Computed values

Compound; Space group; System; Functional; Remark; Result
intermetallic Sr₃Mg₉Zn₂; Immm, #71; neutral Mg antisite on the Zn site, 42-atom host supercell; AM05; -; DOS within ~0.4 eV of EF 0.606 states/eV per atom
intermetallic HfTi₆Sn₄; R3̄m, #166; (101̄1) facet, 9.5 Å thin film; DFT-HSE06; -; work function 3.82 eV
intermetallic Zr₄PdAg; P4/mmm, #123; neutral Pd vacancy, vs. pure elements, 24 atoms/cell; DFT-r2SCAN; -; formation energy E_f 2.28 eV
strontium calcium germanide (SrCaGe); P4/nmm, #129; (100) facet, 17.1 Å thin film; DFT-HSE06; -; valence band maximum below the vacuum level 2.97 eV
intermetallic NiAl₈; I4/mmm, #139; Sn-on-Al substitution (next to 11 Al and 1 Ni), 1-in-24 replacement; PET-MAD-S 1.6 (machine-learned potential); -; substitution energy E_sub 1.10 eV
CrPO₄F; C2/c, #15; -; DFT-HSE06; -; "calculated highest occupied to lowest unoccupied eigenvalue gap 1.308 eV; largest local spin magnetic moment μ_spin 2.043 Bohr magnetons"
yttrium disilicide; P6/mmm, #191; Ru-on-Si substitution, 1-in-16 replacement; DFT-r2SCAN; -; substitution energy E_sub -2.28 eV
Cs2WO2F4; C2/m; -; DFT-PBEsol; -; atomic volume 18.9 Å³ per atom
cubic boron monoarsenide; -; Fe-on-B substitution, 1-in-27 replacement; BEEF-vdW; -; substitution energy E_sub 2.24 eV
β-copper(II) orthovanadate; -; -; r2SCAN+rVV10; not the ground state; calculated highest occupied to lowest unoccupied eigenvalue gap 0.653 eV
zirconium germanide (Zr₂Ge); -; (100) thin film, ~10 Å thick, outermost Zr replaced by Ti; DFT-HSE06; -; net magnetization 0.33 Bohr magnetons per atom
Pt₈SeS₇; P1, #1; -; DFT-HSE06; -; average distance from Se to its 4 nearest neighbors 2.414 Å
beryllium zinc sulfide (BeZnS₂); I4̄2d, #122; -; MS-B86bl; -; "calculated largest energy gap near the Fermi level 3.542 eV; calculated highest occupied to lowest unoccupied eigenvalue gap 3.542 eV"
Cs4KH5; -; (11-20) film, about 9 Å thick (on the ordered crystal's own axes), with Li for the outermost Cs; DFT-r2SCAN; -; electron affinity (EA) 0.59 eV
intermetallic CaIr₂Sn₂; P4/nmm, #129; -; DFT-PBEsol; -; compression modulus 122 GPa
MoSi7C8; P3m1; In substituting for Si (site 4 of 7), 14.3% In; DFT-PBEsol; -; DOS within ~0.4 eV of EF 0.171 states/eV per atom